CaSi3Ge (Fmm2)
functional: LDA
calculated band gap: 0.00 eV

SrCl4 (No. 2)
functional: HLE16
calculated band gap: 2.82 eV

RbBaBi (No. 194)
functional: HSEsol
calculated band gap: 0.47 eV

BS (boron monosulfide) (No. 164)
functional: GW (G₀W₀@HSE06)
calculated band gap: 3.73 eV
lab value: BS (rhombohedral (r-BS), R-3m): optical gap = 3.1 eV (powder, absorption onset at 400 nm, p-type, UV-vis absorption)

InGa2Bi3 (No. 119), fixed InGa2Sb3 cell
functional: SG4
calculated band gap: 0.00 eV

HfZr2VN4 (No. 139), fixed HfZr2NbN4 cell
functional: HSE06
calculated band gap: 0.00 eV

Rh2PdAl3 (No. 123)
functional: rMS-RPBEl
calculated band gap: 0.00 eV

RbK4AuAs2 (No. 166), fixed RbK4AuSb2 cell
functional: MS1
calculated band gap: 0.62 eV

KIrS2 (R3m)
functional: GW (G₀W₀@r2SCAN)
calculated band gap: 2.12 eV

2H-zinc sulfide, uniaxially strained by +1.2% along [11-20]
functional: HSE06
calculated band gap: 3.26 eV
lab value: unstrained ZnS (2H, P63mc): band gap = 3.91 eV (2 K, gap at Gamma)

Mg2Hg2SSe3 (No. 156), (10-10) in-plane biaxial strain of -3%
functional: LDA
calculated band gap: 0.00 eV

In2Al2As3Sb (Pmm2)
functional: HSE06
calculated band gap: 1.02 eV

In2Au3As5 (R3m), on the lattice of In2Au3Sb5
functional: PBEsol
calculated band gap: 0.00 eV

La2Se3 (lanthanum(III) selenide) (No. 167)
functional: HSE06
calculated band gap: 3.13 eV
lab value: La2Se3 (I-43d): band gap = 2.3 eV

GaAlN2 (R-3m), at 12 GPa
functional: HSE06
calculated band gap: 4.18 eV

InAl2P3 (No. 119), fixed InAl2As3 cell
functional: AK13
calculated band gap: 2.59 eV